Calculated properties

Task: estimate the GGA-PBE result for a (001)-oriented surface of cubic MgO [Fm-3m] (10.6 Å thick film).
Answer: calculated direct band gap 3.572 eV
In experiments on bulk MgO (Fm-3m), the band gap is 7.83 eV.

Task: estimate the SCAN result for Br at the S position (next to 1 Cd and 3 Mg) in rhombohedral ordered Mg0.5Cd0.5S [R3m] (1/14 substitution) (remark: doubtful: it includes the strain energy of another functional's geometry).
Answer: substitution energy 1.67 eV

Task: estimate the HSE03 result for a neutral O-site vacancy in spinel O4SnZn2 (28-atom supercell).
Answer: calculated max. energy gap near E_F 1.532 eV and calculated E_gap (HOMO-LUMO) 1.532 eV

Task: estimate the LDA result for a sheet of Sn2SeTe [P21/m] (1 layer).
Answer: VBM depth below vacuum 4.55 eV

Q: What does PET-OMat-S (machine-learned potential) give for a (11-20)-oriented surface of trigonal AsGaInN [P3m1] (5.6 Å thick film)?
A: The surface formation energy is 0.12 J m⁻².

Q: What does r2SCAN+D3(BJ) give for S at the N position in a sheet of BN (1/16 substitution) (remark: doubtful)?
A: The E_vac − E_CBM is 2.07 eV.

Q: What does r²SCAN give for a (100) film of RuCoSi2 (about 9 Å thick, with Pt for the outermost Ru)?
A: The electronic density of states near the Fermi level (within about 0.2 eV) is 0.350 states/eV per atom, the degree of spin polarisation around E_F is 34.07 % and the highest spin moment of any atom is 1.009 μ_B.

Q: What does GGA-PBEsol give for orthorhombic Co2CuPt [Pmmm]?
A: The volume is 12.0 Å3/atom.

Task: estimate the r²SCAN result for neutral interstitial Mg in rhombohedral MgSc [R-3m] (Sc-rich limit, 32-atom supercell) (remark: doubtful: it includes the strain energy of another functional's geometry).
Answer: formation energy 1.97 eV

Q: What does revPBE give for a (111)-oriented surface of body-centered cubic Mo (6.3 Å thick film) (remark: doubtful: it includes the strain energy of another functional's geometry)?
A: The surface formation energy is 2.97 J m⁻².
As measured, Mo (bcc, Im-3m) has a mean surface energy of 2.2 J/m².

Q: What does r²SCAN give for a (001)-oriented surface of orthorhombic AlW2 [Fmmm] (13.1 Å thick film)?
A: The work function is 5.68 eV.

Q: What does GGA-PBE give for a (010)-oriented surface of orthorhombic GeSi5 [Imm2] (5.8 Å film with H-terminated surfaces)?
A: The E_vac − E_CBM is 3.26 eV.

Q: What does GGA-PBEsol give for a neutral S-on-Cu antisite in lautite (CuAsS) [Pnma] (24-atom cell, from the pure elements)?
A: The formation energy is 1.90 eV.

Q: What does GGA-PBEsol give for a (001)-oriented surface of tetragonal ordered Zr0.2Ti0.8N [I4/m] (6.4 Å thick film)?
A: The calculated band gap is 0.00 eV.

Q: What does GGA-PBE give for rutile IrO2?
A: The electronic density of states near the Fermi level (within about 0.4 eV) is 0.469 states/eV per atom.

Q: What does GGA-PBEsol give for a (100)-oriented surface of orthorhombic HfV3 [Cmmm] (9.2 Å thick film)?
A: The surface formation energy is 2.11 J m⁻².

Task: estimate the GGA-PBEsol result for F at the O position (site 2 of 3) in monoclinic HgMg3O6Zn2 [C2] (1/18 substitution).
Answer: unit-cell parameter a 10.30 Å, length of lattice vector b 4.724 Å, c 6.584 Å, average of the 3 shortest interatomic distances from the doping site 2.082 Å and relative change in mean atomic volume 1.290 %

Task: estimate the GGA-PBEsol result for MnFe2Ni9 [P-3m1].
Answer: unit-cell parameter a 4.943 Å, c 6.056 Å, density 9.006 g cm⁻³, average nearest-neighbor distance 2.461 Å and shortest interatomic contact 2.458 Å

Q: What does HSE06+D3(BJ) give for a sheet of Sb2Te3 [R-3m] (2 layers)?
A: The calculated direct band gap is 0.599 eV.

Task: estimate the PET-OMat-S (machine-learned potential) result for Al3InPAs2Sb [Amm2].
Answer: volume 20.6 Å3/atom

Q: What does GGA-PBEsol give for a neutral N vacancy in Cu2NF [P-4m2] (32-atom cell)?
A: The electronic density of states near the Fermi level (within about 0.4 eV) is 0.372 states/eV per atom.

Task: estimate the GGA-PBE result for tetragonal HfO8Si2Sn [I-4m2] (remark: doubtful: it includes the strain energy of another functional's geometry).
Answer: ΔE_f -2.55 eV atom⁻¹

Q: What does HSE06@PBE give for rhombohedral ordered Ga0.5In1.5O3 [R3]?
A: The calculated band gap is 2.90 eV.

Task: estimate the GGA-PBE result for trigonal AuGe2SbTe5 [P3m1].
Answer: volume 27.9 Å3/atom